Simulation summary

1. Co2GaAl (Fm-3m): DFT-PBEsol calculated VBM–CBM gap 0.00 eV
2. Fr4Mg2Se3S (Cm): DFT-HSE06 calculated VBM–CBM gap 2.82 eV
3. VTe4 (P4/nbm), 2D sheet, 2 ML: PBEsol+DMFT calculated VBM–CBM gap 0.00 eV
4. VPd (P4/nmm), (100)-oriented surface, d_slab = 9.2 Å: DFT-PBEsol calculated VBM–CBM gap 0.00 eV
5. cubic potassium niobium oxide: MN12-SX calculated VBM–CBM gap 3.14 eV
6. Fe3Co2Ni (P4mm), (110)-oriented surface, d_slab = 5.2 Å: HISS calculated VBM–CBM gap 0.00 eV
7. IrRhZn4Si2 (P-6m2), (11-20)-oriented surface, d_slab = 10.1 Å: r2SCAN+SOC calculated VBM–CBM gap 0.00 eV
8. SrGe2I6 (C2/m): vdW-DF2 calculated VBM–CBM gap 2.27 eV